We ran r2SCAN+rVV10 on orthorhombic AuGdSe3Sr in #63 and found that its minimum Au–Se interatomic distance is 2.58 Å, its minimum Gd–Se interatomic distance is 2.93 Å and its minimum Sr–Se interatomic distance is 3.10 Å.

When Ca3Rh2Zn3 in Pnma is calculated with DFT (r2SCAN), the plasma frequency is 2.72 eV, the root mean square (RMS) electron velocity on the Fermi surface is 3.55 ×10⁵ m/s, the bulk resistivity × electron mean free path is 25.6 ×10⁻¹⁶ Ω m², the smallest intraband plasma frequency is 2.27 eV, the maximum plasma frequency is 2.99 eV and the ρ × λ (best axis) is 22.5 ×10⁻¹⁶ Ω m².

When Pb2CdNpO6 in P21/c is calculated with r2SCAN+U, the energy above the convex hull is 7 meV atom⁻¹ and the calculated density is 9.35 g/cc.

When trigonal BiO6SbTi in #149 is calculated with DFT (r2SCAN), the effective mass of holes in the a–b plane is 0.79 m_e and the m*h,∥c is 0.53 m_e.

When orthorhombic Bi2Ni3 in #72 is calculated with DFT (r2SCAN), the electronic density of states at the Fermi level N(EF) is 0.89 per eV per atom.

When tetragonal Ni2Pd5 in #139 is calculated with hybrid DFT (HSE06), the calculated Eg is 0.00 eV.

When trigonal CaCl6KRu in #163 is calculated with r2SCAN+rVV10, the CBM effective mass is 34.00 m_e.

When orthorhombic Ge3Pd2Sr3 in #63 is calculated with DFT (r2SCAN), the bare Drude plasma energy is 3.33 eV, the minimum principal-axis bare plasma energy ħω_p,min is 2.30 eV, the ħω of the lowest plasmon is 12.41 eV, the localized surface plasmon resonance quality factor −ε1/ε2 at 633 nm is 0.16, the solar absorptivity of the opaque material is 48 % and the visible light transmission (VLT) through a 10 nm film is 38 %.

When monoclinic Bi2O3 in #14 is calculated with DFT (r2SCAN), the occupation n_6s per Bi atom is 1.7, the barycentre of the filled part of the Bi 6s band referenced to the valence band edge Ev is -8.41 eV, the occupation n_6p per Bi atom is 1.4, the barycentre of the filled part of the Bi 6p band referenced to the valence band edge Ev is -3.47 eV, the occupation n_2p per O atom is 5.0 and the barycentre of the filled part of the O 2p band referenced to the valence band edge Ev is -2.51 eV.

When hexagonal SiSn2Zr6 in #189 is calculated with DFT (r2SCAN), the main component Vzz of the EFG tensor at Sn is 11.9 ×10²¹ V/m², the ηQ(Sn) is 0.00, the main component Vzz of the EFG tensor at Si is -2.15 ×10²¹ V/m² and the ηQ(Si) is 0.00.

When Sc11Ir4Sn9 in Cmmm is calculated with DFT (r2SCAN), the electronic density of states at the Fermi level N(EF) is 0.45 per eV per atom.

We ran DFT (r2SCAN) on hexagonal La10P3Sn3 in #189 and found that its bare Drude plasma energy is 1.36 eV, its ħω of the lowest plasmon is 12.62 eV, its solar absorptivity of the opaque material is 52 %, its visible light transmission (VLT) through a 10 nm film is 33 %, its hyperbolic bandwidth is 0.00 eV and its average interband ε₂ between 800 and 2500 nm is 25.

We ran DFT (r2SCAN) on Ti2CuBi3 in P-4m2 and found that its Ti 3d projected DOS at the Fermi level (states/eV per Ti atom) is 1.37, its Cu 3d projected DOS at the Fermi level (states/eV per Cu atom) is 0.15, its Bi 6s projected DOS at the Fermi level (states/eV per Bi atom) is 0.009 and its Bi 6p projected DOS at the Fermi level (states/eV per Bi atom) is 0.27.

When orthorhombic Ag4Ba3Sr4 in #71 is calculated with DFT (r2SCAN), the volume per atom is 39.5 Å³ per atom.

We ran DFT (r2SCAN) on hexagonal CCaK2O8Si2 in #182 and found that its occupation n_3p per K atom is 6.0, its barycentre of the filled part of the K 3p band referenced to the valence band edge Ev is -11.97 eV, its occupation n_3p per Si atom is 0.9, its barycentre of the filled part of the Si 3p band referenced to the valence band edge Ev is -5.58 eV, its occupation n_2p per C atom is 1.4 and its barycentre of the filled part of the C 2p band referenced to the valence band edge Ev is -5.80 eV.

When monoclinic Ga5HfZn2 in #12 is calculated with DFT (r2SCAN) (remark: metallic, and in good metals electrons carry most of the heat), the ratio of bulk modulus to shear modulus is 2.38, the longitudinal elastic wave velocity (vl) is 3.94 km/s, the transverse speed of sound is 2.05 km/s, the mean sound speed is 2.29 km/s, the Debye characteristic temperature is 267 K and the minimum lattice thermal conductivity is 0.68 W/(m·K).